Calculated properties

[DD-PBE0] chlorine-on-oxygen substitutional defect in InGaZnO4 (amorphous, low density, 5.53 g/cm³), original local environment of the O site: 1 Ga at 1.86 Å, 1 Zn at 1.94 Å, 2 In at 2.32 and 2.40 Å (remark: a learned potential made the glass; not checked against measurements; one site in one model; the ion has left its site, so it's more like an interstitial near a neutral vacancy; includes a lasting rearrangement of the glass; a lower form of another sort isn't counted): (−1/+1) charge transition level below the CBM = 0.22 eV